Computed values

formula, case, method, remark, share of the conduction band edge on C [%], spin splitting of the conduction band edge (minority minus majority) [eV]
InAlP2 (P-4m2) with C on 6.25% of the Al sites (6.8×10²⁰ cm⁻³), "ordered alloy, periodic array of neutral dopants, at the undoped r2SCAN lattice, site symmetry m, no spin-orbit coupling", TASK on r2SCAN geometries, "not checked against measurements; another form is close in energy, and other methods may prefer it", 1.8, 0.029